{"formula": "Hf3Ta5N8", "sg": "Amm2", "xc": "TM", "density of electronic states g(E) within roughly 0.4 eV on either side of the Fermi level [states/eV per atom]": 0.326}
{"formula": "La2ScAlO6", "sg": "R-3, No. 148", "xc": "DFT-r2SCAN", "median of the energy distribution of optical transitions [eV]": 8.961}